Relaxed structures from a DFT study of the reaction O-H* + O-Sb(OEt)2* → (O)2Sb(OEt)* + EtOH (later ligand exchange; following O-H* + Sb(OEt)3 → O-Sb(OEt)2* + EtOH; the grafted Sb is bonded to one O of the surface) on amorphous SiO2 with 4.1 OH per nm²

They can include metastable forms and reference structures, such as a clean host or a free molecule. Learned potentials proposed many of the starting structures, and made any amorphous part.

A slab (C4H21O62SbSi29), relaxed in r2SCAN+rVV10 with the first 34 atoms held:
117
Lattice="12.0481 0 0 -0.1842 12.0409 0 0 0 27.5" pbc="T T F"
H 6.495 8.504 6
H 1.397 2.37 6.221
H 5.891 4.253 6.189
H 11.44 11.547 6.235
O 0.269 11.591 6.618
O 0.771 2.226 6.933
O 8.161 3.645 7.092
H 10.633 4.226 7.212
Si 6.606 3.958 7.436
Si 6.571 8.685 7.449
Si 0.771 0.764 7.654
O 7.192 10.182 7.743
H 2.94 4.14 7.884
Si 9.444 3.98 8.027
O 5.941 2.668 8.148
O 7.549 7.546 8.092
O 5.076 8.57 8.086
O 2.237 0.405 8.21
O 6.488 5.182 8.481
O 9.145 0.083 8.704
O 11.695 0.874 8.784
O 9.067 5.368 8.81
O 3.884 10.753 8.875
O 9.703 2.679 8.951
Si 7.654 6.183 8.968
Si 7.948 10.878 9
Si 3.326 0.06 9.347
Si 10.2 1.178 9.301
Si 4.285 9.267 9.312
O 8.806 9.659 9.647
O 2.968 8.441 9.835
O 6.863 11.426 10.101
O 5.329 9.28 10.562
O 2.308 11.819 10.685
Si 3.017 4.293 9.33
O 3.03 5.889 9.45
O 4.474 1.161 9.66
Si 5.369 2.511 9.67
O 4.381 3.738 9.992
O 1.802 3.607 10.164
O 7.317 6.419 10.535
Si 2.862 7.017 10.561
O 6.533 2.62 10.809
O 10.349 1.089 10.903
Si 9.2 9.466 11.211
O 1.411 6.786 11.25
O 10.692 9.983 11.472
O 11.727 3.26 11.575
O 4.137 7.026 11.575
Si 1.294 3.31 11.675
O 9.001 7.953 11.713
Si 7.109 11.483 11.706
O 9.045 3.169 11.792
Si 10.449 2.341 11.936
Si 4.962 8.401 11.91
O 7.962 0.855 12.041
Si 7.607 2.428 12.015
Si 7.654 7.079 11.965
Si 2.009 0.283 12.141
O 8.182 10.354 12.1
O 1.958 1.92 12.224
O 0.326 11.797 12.358
O 6.406 7.994 12.494
O 1.672 4.583 12.652
Si 1.159 6.14 12.715
O 5.867 11.31 12.729
O 3.962 9.254 12.845
Si 11.427 10.573 12.784
O 7.935 6.038 13.164
O 11.687 6.192 13.286
O 0.256 9.326 13.323
O 2.756 11.619 13.27
O 10.716 1.804 13.429
O 7.117 2.752 13.523
O 1.953 7.165 13.707
O 10.343 11.197 13.832
Si 3.366 10.272 13.955
Si 1.165 8.461 14.35
Si 5.954 11.265 14.382
Si 10.296 0.644 14.49
H 8.014 10.385 14.523
Si 8.247 6.432 14.724
O 9.692 7.19 14.742
O 8.744 0.946 14.822
Si 11.19 6.608 14.806
Si 7.376 1.845 14.875
O 2.286 9.485 14.882
O 7.124 10.242 14.867
O 4.57 10.667 14.937
O 6.223 0.717 14.953
H 3.213 4.93 15.162
H 7.003 8.269 15.164
O 7.097 7.331 15.388
O 0.129 7.777 15.393
O 8.408 5.072 15.609
O 11.217 5.292 15.741
O 11.229 0.665 15.792
H 9.332 4.908 15.869
Sb 0.503 3.804 15.95
H 7.565 3.692 16.059
H 4.423 5.819 16.074
O 7.281 2.763 16.179
C 3.613 5.091 16.168
H 11.122 1.365 16.469
H 4.035 4.152 16.53
H 2.134 6.557 16.753
C 2.557 5.615 17.12
O 11.368 2.892 17.201
O 1.49 4.687 17.366
H 2.997 5.814 18.099
H 8.93 2.652 18.226
H 10.607 4.521 18.244
C 10.908 3.487 18.435
C 9.75 2.663 18.945
H 10.063 1.635 19.133
H 11.738 3.503 19.144
H 9.381 3.084 19.882

A slab (C4H21O62SbSi29), relaxed in r2SCAN+rVV10 with the first 34 atoms held:
117
Lattice="12.0481 0 0 -0.1842 12.0409 0 0 0 27.5" pbc="T T F"
H 6.495 8.504 6
H 1.397 2.37 6.221
H 5.891 4.253 6.189
H 11.44 11.547 6.235
O 0.269 11.591 6.618
O 0.771 2.226 6.933
O 8.161 3.645 7.092
H 10.633 4.226 7.212
Si 6.606 3.958 7.436
Si 6.571 8.685 7.449
Si 0.771 0.764 7.654
O 7.192 10.182 7.743
H 2.94 4.14 7.884
Si 9.444 3.98 8.027
O 5.941 2.668 8.148
O 7.549 7.546 8.092
O 5.076 8.57 8.086
O 2.237 0.405 8.21
O 6.488 5.182 8.481
O 9.145 0.083 8.704
O 11.695 0.874 8.784
O 9.067 5.368 8.81
O 3.884 10.753 8.875
O 9.703 2.679 8.951
Si 7.654 6.183 8.968
Si 7.948 10.878 9
Si 3.326 0.06 9.347
Si 10.2 1.178 9.301
Si 4.285 9.267 9.312
O 8.806 9.659 9.647
O 2.968 8.441 9.835
O 6.863 11.426 10.101
O 5.329 9.28 10.562
O 2.308 11.819 10.685
Si 3.016 4.292 9.33
O 3.026 5.889 9.452
O 4.473 1.161 9.66
Si 5.369 2.511 9.671
O 4.381 3.739 9.991
O 1.802 3.604 10.163
O 7.317 6.42 10.535
Si 2.86 7.017 10.562
O 6.532 2.62 10.811
O 10.349 1.09 10.903
Si 9.201 9.467 11.211
O 1.41 6.787 11.254
O 10.693 9.985 11.471
O 11.728 3.261 11.578
O 4.137 7.025 11.575
Si 1.295 3.309 11.675
O 9.002 7.955 11.713
Si 7.109 11.482 11.706
O 9.044 3.169 11.794
Si 10.448 2.341 11.936
Si 4.962 8.4 11.91
O 7.961 0.854 12.042
Si 7.606 2.427 12.017
Si 7.656 7.08 11.964
Si 2.01 0.282 12.142
O 8.184 10.354 12.099
O 1.959 1.92 12.226
O 0.328 11.796 12.361
O 6.407 7.992 12.494
O 1.677 4.582 12.65
Si 1.162 6.138 12.718
O 5.868 11.306 12.728
O 3.961 9.252 12.844
Si 11.428 10.573 12.784
O 7.94 6.037 13.16
O 11.693 6.181 13.299
O 0.255 9.324 13.323
O 2.76 11.619 13.269
O 10.715 1.803 13.429
O 7.118 2.751 13.526
O 1.955 7.167 13.709
O 10.342 11.196 13.832
Si 3.368 10.272 13.954
Si 1.166 8.462 14.35
Si 5.956 11.26 14.381
Si 10.296 0.643 14.491
H 8.016 10.381 14.518
Si 8.253 6.422 14.72
O 8.745 0.946 14.826
Si 11.199 6.601 14.82
O 9.699 7.177 14.752
Si 7.376 1.842 14.879
O 2.285 9.488 14.881
O 7.127 10.238 14.865
O 4.572 10.663 14.936
O 6.224 0.713 14.951
H 3.261 4.793 15.022
H 7.01 8.258 15.166
O 7.103 7.319 15.387
O 0.133 7.78 15.397
O 8.408 5.053 15.592
O 11.236 0.663 15.788
O 11.239 5.293 15.766
Sb 0.506 3.78 15.919
H 9.322 4.894 15.884
H 4.49 5.728 15.863
C 3.686 5.003 16.009
H 7.559 3.682 16.07
O 7.274 2.754 16.186
H 4.12 4.083 16.404
H 11.153 1.362 16.469
H 2.218 6.491 16.564
C 2.65 5.566 16.96
O 11.445 2.863 17.234
O 1.594 4.644 17.271
H 3.111 5.808 17.921
H 9.777 4.892 18.13
H 9.05 3.279 18.29
C 11.187 3.322 18.581
C 9.817 3.95 18.679
H 11.971 4.018 18.881
H 11.259 2.434 19.214
H 9.584 4.166 19.724

A slab (C4H21O62SbSi29), relaxed in r2SCAN+rVV10 with the first 34 atoms held:
117
Lattice="12.0481 0 0 -0.1842 12.0409 0 0 0 27.5" pbc="T T F"
H 6.495 8.504 6
H 1.397 2.37 6.221
H 5.891 4.253 6.189
H 11.44 11.547 6.235
O 0.269 11.591 6.618
O 0.771 2.226 6.933
O 8.161 3.645 7.092
H 10.633 4.226 7.212
Si 6.606 3.958 7.436
Si 6.571 8.685 7.449
Si 0.771 0.764 7.654
O 7.192 10.182 7.743
H 2.94 4.14 7.884
Si 9.444 3.98 8.027
O 5.941 2.668 8.148
O 7.549 7.546 8.092
O 5.076 8.57 8.086
O 2.237 0.405 8.21
O 6.488 5.182 8.481
O 9.145 0.083 8.704
O 11.695 0.874 8.784
O 9.067 5.368 8.81
O 3.884 10.753 8.875
O 9.703 2.679 8.951
Si 7.654 6.183 8.968
Si 7.948 10.878 9
Si 3.326 0.06 9.347
Si 10.2 1.178 9.301
Si 4.285 9.267 9.312
O 8.806 9.659 9.647
O 2.968 8.441 9.835
O 6.863 11.426 10.101
O 5.329 9.28 10.562
O 2.308 11.819 10.685
Si 3.016 4.295 9.332
O 3.021 5.892 9.457
O 4.473 1.163 9.661
Si 5.369 2.513 9.671
O 4.383 3.743 9.99
O 1.804 3.608 10.168
O 7.318 6.418 10.536
Si 2.857 7.02 10.57
O 6.533 2.626 10.81
O 10.351 1.089 10.902
Si 9.202 9.467 11.21
O 1.412 6.784 11.273
O 10.697 9.979 11.467
O 11.73 3.261 11.572
O 4.136 7.03 11.579
Si 1.296 3.311 11.679
O 9.002 7.954 11.711
Si 7.113 11.486 11.705
O 9.05 3.171 11.791
Si 10.454 2.341 11.934
Si 4.963 8.404 11.911
O 7.967 0.859 12.031
Si 7.612 2.431 12.012
Si 7.655 7.082 11.964
Si 2.012 0.285 12.14
O 8.188 10.358 12.099
O 1.961 1.921 12.224
O 0.331 11.796 12.353
O 6.409 8 12.491
O 1.673 4.575 12.665
Si 1.166 6.13 12.739
O 5.875 11.319 12.734
O 3.967 9.26 12.847
Si 11.439 10.567 12.775
O 7.932 6.047 13.169
O 11.698 6.175 13.328
O 0.278 9.321 13.303
O 2.762 11.625 13.269
O 10.726 1.798 13.424
O 7.13 2.751 13.523
O 1.961 7.163 13.725
O 10.362 11.183 13.832
Si 3.374 10.281 13.955
Si 1.179 8.469 14.348
Si 5.96 11.277 14.386
Si 10.31 0.634 14.481
H 8.023 10.411 14.547
Si 8.24 6.466 14.722
O 9.691 7.219 14.729
O 8.75 0.918 14.799
Si 11.185 6.638 14.825
Si 7.401 1.841 14.871
O 2.293 9.496 14.885
O 7.13 10.252 14.873
O 4.576 10.678 14.939
O 6.233 0.728 14.963
H 7.016 8.321 15.148
O 7.1 7.382 15.375
O 0.131 7.809 15.398
O 8.392 5.115 15.624
O 11.228 0.667 15.794
O 11.184 5.371 15.828
H 9.309 4.966 15.914
H 7.594 3.7 16.038
O 7.353 2.761 16.176
H 2.499 6.096 16.151
Sb 0.431 3.945 16.35
H 11.068 1.385 16.445
O 11.069 2.892 17.189
C 2.727 6.24 17.213
H 3.158 7.239 17.307
H 3.483 5.509 17.502
H 0.738 6.855 17.777
H 9.23 3.119 18.037
O 0.903 4.805 18.023
C 1.487 6.113 18.072
C 10.263 3.37 18.291
H 10.352 4.458 18.363
H 1.733 6.284 19.123
H 10.625 1.625 19.493
C 10.696 2.71 19.577
H 11.725 2.98 19.817
H 10.051 3.033 20.397

A slab (C4H21O62SbSi29), relaxed in r2SCAN+rVV10 with the first 34 atoms held:
117
Lattice="12.0481 0 0 -0.1842 12.0409 0 0 0 27.5" pbc="T T F"
H 6.495 8.504 6
H 1.397 2.37 6.221
H 5.891 4.253 6.189
H 11.44 11.547 6.236
O 0.269 11.59 6.618
O 0.771 2.226 6.933
O 8.161 3.645 7.092
H 10.634 4.226 7.212
Si 6.606 3.958 7.436
Si 6.571 8.685 7.449
Si 0.771 0.764 7.654
O 7.192 10.182 7.744
H 2.94 4.14 7.884
Si 9.444 3.98 8.027
O 5.941 2.668 8.148
O 7.549 7.546 8.092
O 5.076 8.57 8.086
O 2.237 0.405 8.21
O 6.488 5.182 8.481
O 9.145 0.083 8.704
O 11.695 0.874 8.784
O 9.067 5.368 8.81
O 3.884 10.753 8.875
O 9.703 2.679 8.951
Si 7.654 6.183 8.968
Si 7.948 10.878 9
Si 3.326 0.06 9.346
Si 10.2 1.178 9.301
Si 4.285 9.267 9.312
O 8.806 9.659 9.647
O 2.968 8.441 9.835
O 6.863 11.426 10.101
O 5.329 9.28 10.562
O 2.308 11.819 10.685
Si 3.019 4.298 9.326
O 3.042 5.895 9.444
O 4.473 1.161 9.662
Si 5.366 2.513 9.668
O 4.38 3.74 9.992
O 1.8 3.604 10.142
O 7.33 6.419 10.54
Si 2.853 7.014 10.562
O 6.536 2.628 10.797
O 10.36 1.107 10.904
Si 9.199 9.481 11.215
O 1.408 6.749 11.251
O 10.683 10.016 11.495
O 11.738 3.287 11.567
O 4.131 7.03 11.579
Si 1.307 3.321 11.662
O 9.008 7.967 11.717
Si 7.11 11.497 11.704
O 9.047 3.188 11.779
Si 10.458 2.37 11.926
Si 4.964 8.4 11.909
O 7.967 0.869 12.03
Si 7.612 2.442 11.999
Si 7.667 7.086 11.968
Si 2.01 0.287 12.137
O 8.172 10.36 12.1
O 1.959 1.921 12.2
O 0.337 11.794 12.4
O 6.406 7.984 12.496
O 1.74 4.572 12.633
Si 1.215 6.119 12.744
O 5.868 11.336 12.729
O 3.984 9.268 12.849
Si 11.399 10.599 12.822
O 7.972 6.061 13.177
O 2.782 11.644 13.264
O 10.719 1.84 13.42
O 11.764 6.113 13.372
O 0.185 9.34 13.396
O 7.104 2.777 13.499
O 1.983 7.255 13.634
Si 3.382 10.292 13.948
O 10.31 11.24 13.855
H 4.159 5.496 14.056
Si 1.175 8.483 14.35
Si 5.957 11.296 14.38
Si 10.282 0.705 14.492
H 8.037 10.48 14.556
Si 8.319 6.455 14.726
O 8.716 0.98 14.796
H 2.255 2.965 14.781
O 9.79 7.145 14.764
O 6.197 0.755 14.946
Si 7.356 1.88 14.858
Si 11.284 6.562 14.875
O 2.286 9.527 14.872
O 7.144 10.294 14.871
O 4.58 10.684 14.94
H 1.529 1.371 15.041
C 4.41 5.254 15.09
H 7.11 8.336 15.143
H 4.501 4.17 15.185
H 5.375 5.707 15.322
O 7.212 7.406 15.396
O 0.218 7.748 15.44
C 1.883 2.276 15.54
O 8.42 5.091 15.618
O 2.076 5.267 15.683
O 11.17 0.766 15.822
H 9.322 4.912 15.926
O 11.291 5.296 15.896
H 7.541 3.723 16.048
C 3.366 5.804 16.032
H 3.316 6.895 15.958
H 3.802 1.456 16.057
H 11.633 1.601 16.051
O 0.705 2.843 16.165
O 7.236 2.801 16.159
C 2.954 1.936 16.55
H 3.338 2.836 17.042
Sb 0.774 4.633 16.967
H 3.619 5.554 17.071
H 2.568 1.26 17.314

A slab (C2H15O61SbSi29), relaxed in r2SCAN+rVV10 with the first 34 atoms held:
108
Lattice="12.0481 0 0 -0.1842 12.0409 0 0 0 27.5" pbc="T T F"
H 6.495 8.504 6
H 1.397 2.37 6.221
H 5.891 4.253 6.189
H 11.44 11.547 6.236
O 0.269 11.59 6.618
O 0.771 2.226 6.933
O 8.161 3.645 7.092
H 10.634 4.226 7.212
Si 6.606 3.958 7.436
Si 6.571 8.685 7.449
Si 0.771 0.764 7.654
O 7.192 10.182 7.744
H 2.94 4.14 7.884
Si 9.444 3.98 8.027
O 5.941 2.668 8.148
O 7.549 7.546 8.092
O 5.076 8.57 8.086
O 2.237 0.405 8.21
O 6.488 5.182 8.481
O 9.145 0.083 8.704
O 11.695 0.874 8.784
O 9.067 5.368 8.81
O 3.884 10.753 8.875
O 9.703 2.679 8.951
Si 7.654 6.183 8.968
Si 7.948 10.878 9
Si 3.326 0.06 9.346
Si 10.2 1.178 9.301
Si 4.285 9.267 9.312
O 8.806 9.659 9.647
O 2.968 8.441 9.835
O 6.863 11.426 10.101
O 5.329 9.28 10.562
O 2.308 11.819 10.685
Si 3.013 4.297 9.331
O 3.015 5.893 9.457
O 4.471 1.163 9.66
Si 5.363 2.515 9.667
O 4.382 3.746 9.989
O 1.804 3.601 10.16
O 7.322 6.421 10.535
Si 2.853 7.02 10.573
O 6.532 2.617 10.801
O 10.343 1.091 10.903
Si 9.198 9.47 11.213
O 1.412 6.788 11.28
O 10.681 10.008 11.489
O 11.729 3.266 11.556
O 4.14 7.026 11.574
Si 1.298 3.319 11.676
O 9.003 7.96 11.714
Si 7.106 11.486 11.703
O 9.04 3.174 11.782
Si 10.451 2.356 11.92
Si 4.964 8.398 11.911
Si 7.605 2.432 12.004
Si 7.66 7.077 11.968
Si 2.014 0.291 12.139
O 7.956 0.857 12.054
O 8.183 10.361 12.106
O 1.96 1.924 12.219
O 0.331 11.808 12.371
O 6.411 7.994 12.494
O 1.68 4.58 12.651
O 5.862 11.303 12.719
Si 1.17 6.132 12.751
O 3.965 9.255 12.845
Si 11.432 10.585 12.795
O 7.947 6.033 13.159
O 11.703 6.184 13.332
O 0.255 9.338 13.331
O 2.764 11.627 13.268
O 10.714 1.821 13.413
O 7.107 2.762 13.51
O 1.963 7.183 13.719
O 10.375 11.224 13.879
Si 3.369 10.276 13.951
Si 1.169 8.467 14.358
H 7.993 10.317 14.397
Si 5.958 11.251 14.369
Si 10.296 0.689 14.489
Si 8.273 6.413 14.723
O 9.699 7.21 14.725
Si 11.197 6.621 14.842
O 7.142 10.24 14.845
O 6.238 0.704 14.937
O 8.76 1.01 14.857
Si 7.36 1.854 14.857
O 2.276 9.514 14.883
O 4.574 10.668 14.936
H 7.033 8.255 15.176
O 7.125 7.317 15.397
O 0.127 7.811 15.409
O 8.432 5.05 15.577
O 11.154 0.87 15.849
O 11.265 5.354 15.824
H 7.274 3.753 15.941
H 11.931 0.329 15.993
O 7.226 2.802 16.148
Sb 9.894 4.236 16.683
H 8.652 7.049 17.616
H 10.417 7.189 17.77
C 9.517 6.759 18.223
O 9.627 5.327 18.251
C 9.354 7.247 19.643
H 9.263 8.335 19.655
H 8.457 6.82 20.092
H 10.215 6.963 20.247

A slab (C2H15O61SbSi29), relaxed in r2SCAN+rVV10 with the first 34 atoms held:
108
Lattice="12.0481 0 0 -0.1842 12.0409 0 0 0 27.5" pbc="T T F"
H 6.495 8.504 6
H 1.397 2.37 6.221
H 5.891 4.253 6.189
H 11.44 11.547 6.236
O 0.269 11.59 6.618
O 0.771 2.226 6.933
O 8.161 3.645 7.092
H 10.634 4.226 7.212
Si 6.606 3.958 7.436
Si 6.571 8.685 7.449
Si 0.771 0.764 7.654
O 7.192 10.182 7.744
H 2.94 4.14 7.884
Si 9.444 3.98 8.027
O 5.941 2.668 8.148
O 7.549 7.546 8.092
O 5.076 8.57 8.086
O 2.237 0.405 8.21
O 6.488 5.182 8.481
O 9.145 0.083 8.704
O 11.695 0.874 8.784
O 9.067 5.368 8.81
O 3.884 10.753 8.875
O 9.703 2.679 8.951
Si 7.654 6.183 8.968
Si 7.948 10.878 9
Si 3.326 0.06 9.346
Si 10.2 1.178 9.301
Si 4.285 9.267 9.312
O 8.806 9.659 9.647
O 2.968 8.441 9.835
O 6.863 11.426 10.101
O 5.329 9.28 10.562
O 2.308 11.819 10.685
Si 3.013 4.297 9.332
O 3.017 5.893 9.459
O 4.473 1.162 9.659
Si 5.364 2.514 9.667
O 4.383 3.744 9.99
O 1.803 3.603 10.162
O 7.319 6.42 10.534
Si 2.853 7.02 10.574
O 6.532 2.614 10.805
O 10.342 1.09 10.904
Si 9.204 9.468 11.21
O 1.412 6.787 11.28
O 10.69 9.997 11.479
O 11.73 3.262 11.56
O 4.14 7.027 11.575
Si 1.299 3.317 11.678
O 9.003 7.957 11.711
Si 7.108 11.481 11.703
O 9.041 3.172 11.785
Si 10.452 2.352 11.923
Si 4.962 8.401 11.912
Si 7.607 2.429 12.006
Si 7.657 7.08 11.964
Si 2.015 0.289 12.141
O 7.955 0.853 12.063
O 8.186 10.357 12.102
O 1.963 1.923 12.218
O 0.33 11.807 12.365
O 6.41 7.998 12.492
O 1.677 4.58 12.653
O 5.864 11.298 12.718
Si 1.168 6.133 12.751
O 3.966 9.256 12.848
Si 11.432 10.583 12.789
O 7.941 6.037 13.158
O 11.697 6.182 13.329
O 0.254 9.338 13.332
O 2.768 11.624 13.265
O 10.708 1.821 13.42
O 7.117 2.762 13.516
O 1.957 7.184 13.721
O 10.348 11.22 13.84
Si 3.368 10.276 13.955
Si 1.167 8.472 14.362
H 7.996 10.313 14.386
Si 5.959 11.246 14.367
Si 10.3 0.669 14.481
Si 8.262 6.431 14.717
O 9.693 7.217 14.721
Si 11.192 6.631 14.833
O 7.149 10.239 14.842
O 6.243 0.7 14.934
O 8.769 1.005 14.881
Si 7.367 1.846 14.857
O 2.283 9.507 14.886
O 4.578 10.664 14.937
H 7.029 8.277 15.17
O 7.119 7.338 15.39
O 0.123 7.811 15.409
O 8.411 5.07 15.581
O 11.256 0.704 15.784
O 11.248 5.362 15.821
H 7.234 3.743 15.946
O 7.244 2.793 16.155
H 11.027 1.286 16.51
Sb 9.865 4.277 16.682
H 8.62 7.078 17.61
H 10.386 7.223 17.747
C 9.49 6.796 18.212
O 9.603 5.362 18.251
C 9.341 7.295 19.629
H 9.25 8.383 19.631
H 8.448 6.872 20.091
H 10.208 7.018 20.227

A slab (C2H15O61SbSi29), relaxed in r2SCAN+rVV10 with the first 34 atoms held:
108
Lattice="12.0481 0 0 -0.1842 12.0409 0 0 0 27.5" pbc="T T F"
H 6.495 8.504 6
H 1.397 2.37 6.221
H 5.891 4.253 6.189
H 11.44 11.547 6.236
O 0.269 11.59 6.618
O 0.771 2.226 6.933
O 8.161 3.645 7.092
H 10.634 4.226 7.212
Si 6.606 3.958 7.436
Si 6.571 8.685 7.449
Si 0.771 0.764 7.654
O 7.192 10.182 7.744
H 2.94 4.14 7.884
Si 9.444 3.98 8.027
O 5.941 2.668 8.148
O 7.549 7.546 8.092
O 5.076 8.57 8.086
O 2.237 0.405 8.21
O 6.488 5.182 8.481
O 9.145 0.083 8.704
O 11.695 0.874 8.784
O 9.067 5.368 8.81
O 3.884 10.753 8.875
O 9.703 2.679 8.951
Si 7.654 6.183 8.968
Si 7.948 10.878 9
Si 3.326 0.06 9.346
Si 10.2 1.178 9.301
Si 4.285 9.267 9.312
O 8.806 9.659 9.647
O 2.968 8.441 9.835
O 6.863 11.426 10.101
O 5.329 9.28 10.562
O 2.308 11.819 10.685
Si 2.995 4.305 9.338
O 3.001 5.899 9.487
O 4.472 1.162 9.658
Si 5.357 2.517 9.665
O 4.36 3.738 9.987
O 1.773 3.64 10.181
O 7.321 6.461 10.52
Si 2.855 7.034 10.597
O 6.522 2.632 10.8
O 10.354 1.081 10.897
Si 9.2 9.48 11.212
O 1.425 6.824 11.335
O 10.688 10.023 11.439
O 11.723 3.261 11.636
O 4.142 7.043 11.598
O 9.045 3.167 11.749
Si 1.293 3.342 11.702
O 9.02 7.971 11.742
Si 7.103 11.498 11.705
Si 10.435 2.33 11.927
Si 4.99 8.405 11.929
O 7.96 0.87 12.035
Si 7.604 2.444 11.996
Si 7.692 7.062 11.966
Si 2.017 0.318 12.131
O 8.174 10.361 12.103
O 1.987 1.955 12.218
O 0.317 11.873 12.339
O 6.425 7.938 12.527
O 1.66 4.609 12.69
Si 11.459 10.608 12.731
O 5.863 11.337 12.726
Si 1.172 6.172 12.804
O 4.013 9.27 12.88
O 8.029 5.897 13.02
O 0.371 9.389 13.178
O 2.77 11.65 13.245
O 10.669 1.732 13.403
O 11.708 6.224 13.407
O 7.121 2.797 13.498
O 1.941 7.213 13.805
O 10.371 11.154 13.826
Si 3.395 10.324 13.954
Si 1.171 8.571 14.328
H 7.898 10.203 14.291
Si 5.963 11.327 14.386
Si 10.242 0.581 14.477
Si 8.699 5.642 14.477
O 9.568 4.289 14.576
O 8.716 0.955 14.824
O 9.645 6.935 14.831
O 6.199 0.797 14.926
Si 7.378 1.897 14.858
Si 11.248 6.734 14.933
O 2.294 9.572 14.882
O 7.152 10.355 14.88
O 4.571 10.749 14.948
Sb 11.338 3.745 15.348
O 0.009 8.079 15.346
O 7.501 5.504 15.585
H 6.769 6.124 15.55
O 11.165 0.685 15.795
H 7.305 3.79 16.033
O 11.618 5.583 15.999
O 7.323 2.826 16.158
H 10.855 1.249 16.525
O 10.643 3.036 17.023
H 9.136 4.41 17.446
C 9.896 3.825 17.972
H 8.563 2.215 18.455
H 10.583 4.52 18.463
C 9.254 2.886 18.964
H 10.013 2.298 19.482
H 8.695 3.457 19.708

A slab (C2H15O61SbSi29), relaxed in r2SCAN+rVV10 with the first 34 atoms held:
108
Lattice="12.0481 0 0 -0.1842 12.0409 0 0 0 27.5" pbc="T T F"
H 6.495 8.504 6
H 1.397 2.37 6.221
H 5.891 4.253 6.189
H 11.44 11.547 6.236
O 0.269 11.59 6.618
O 0.771 2.226 6.933
O 8.161 3.645 7.092
H 10.634 4.226 7.212
Si 6.606 3.958 7.436
Si 6.571 8.685 7.449
Si 0.771 0.764 7.654
O 7.192 10.182 7.744
H 2.94 4.14 7.884
Si 9.444 3.98 8.027
O 5.941 2.668 8.148
O 7.549 7.546 8.092
O 5.076 8.57 8.086
O 2.237 0.405 8.21
O 6.488 5.182 8.481
O 9.145 0.083 8.704
O 11.695 0.874 8.784
O 9.067 5.368 8.81
O 3.884 10.753 8.875
O 9.703 2.679 8.951
Si 7.654 6.183 8.968
Si 7.948 10.878 9
Si 3.326 0.06 9.346
Si 10.2 1.178 9.301
Si 4.285 9.267 9.312
O 8.806 9.659 9.647
O 2.968 8.441 9.835
O 6.863 11.426 10.101
O 5.329 9.28 10.562
O 2.308 11.819 10.685
Si 3.013 4.298 9.331
O 3.014 5.894 9.46
O 4.471 1.164 9.66
Si 5.363 2.515 9.668
O 4.383 3.747 9.988
O 1.805 3.602 10.16
O 7.32 6.422 10.534
Si 2.853 7.021 10.576
O 6.528 2.616 10.808
O 10.345 1.095 10.904
Si 9.201 9.468 11.211
O 1.414 6.788 11.286
O 10.687 10 11.48
O 11.73 3.272 11.554
O 4.141 7.028 11.576
Si 1.299 3.32 11.676
O 9.003 7.957 11.712
Si 7.109 11.484 11.703
O 9.039 3.177 11.775
Si 10.451 2.363 11.915
Si 4.964 8.4 11.912
O 7.962 0.856 12.049
Si 7.608 2.43 12.005
Si 7.659 7.077 11.966
Si 2.013 0.291 12.139
O 8.186 10.359 12.104
O 1.958 1.924 12.215
O 0.327 11.81 12.364
O 6.412 7.996 12.494
O 1.682 4.579 12.652
O 5.867 11.304 12.721
Si 1.172 6.13 12.757
O 3.967 9.257 12.846
Si 11.438 10.579 12.786
O 7.946 6.031 13.155
O 11.706 6.18 13.342
O 0.269 9.336 13.317
O 2.765 11.626 13.265
O 10.71 1.833 13.413
O 7.128 2.75 13.521
O 1.966 7.179 13.728
O 10.365 11.207 13.861
Si 3.369 10.279 13.952
Si 1.174 8.47 14.356
H 7.989 10.3 14.382
Si 5.961 11.243 14.37
Si 10.318 0.678 14.466
Si 8.277 6.408 14.719
O 9.698 7.217 14.713
Si 11.197 6.633 14.846
O 7.144 10.228 14.842
O 6.25 0.694 14.945
O 8.774 0.964 14.852
Si 7.386 1.829 14.857
O 2.281 9.513 14.885
O 4.575 10.669 14.936
H 7.029 8.241 15.178
O 7.13 7.304 15.403
O 0.122 7.83 15.406
O 8.445 5.045 15.568
O 11.291 0.889 15.743
O 11.261 5.385 15.851
H 7.277 3.726 15.951
O 7.283 2.774 16.157
H 11.438 0.158 16.344
Sb 9.917 4.166 16.606
H 9.577 7.02 17.398
H 7.249 6.433 18.066
O 9.614 5.109 18.258
C 9.381 6.522 18.355
C 7.965 6.788 18.808
H 7.81 7.861 18.941
H 10.107 6.91 19.075
H 7.77 6.288 19.758
